According to r2SCAN+rVV10, a surface O atom (bonded to H and 2 Al, and to Hf of the adsorbate; donating 2 H bonds to O; level with the adsorbate-free surface's top heavy atom; O-Al 1.88 to 2.03 Å, O-adsorbate Hf 2.20 Å) beside the adsorbed product of the step O-HfCl3* + H2O → O-HfCl2(OH)* + HCl (earlier: HfCl4 binds at O-H and loses Cl as HCl) on hydroxylated alpha-phase Al2O3 (0001) with 15.3 × 10¹⁴ bridging OH groups per cm² (coverage 0.73 per nm²) (remark: the product may have lower forms) has a bond length O-H of 0.98 Å and a shortest hydrogen-bond length from H to its acceptor (donated to O) of 2.03 Å. According to r2SCAN+rVV10, an O atom (in C2H8NOSi; bonded to H and Si; accepting an H bond from O, donating an H bond to O) of the adsorbed product of the step O-SiH(NMe2)2* + H2O → O-SiH(NMe2)(OH)* + HNMe2 (earlier: SiH(NMe2)3 binds at O-H and loses NMe2 as HNMe2) on α-cristobalite SiO2(101) surface with 4.9 single silanol groups per nm² (coverage 0.61 per nm²) (remark: the product may have lower forms) has a bond length O-H of 0.97 Å, a bond length O-Si of 1.65 Å, a hydrogen-bond length from H to its acceptor (accepted from O) of 1.78 Å, a hydrogen-bond length from H to its acceptor (donated to O) of 2.09 Å and a height above the adsorbate-free surface's top heavy atom of 1.2 Å.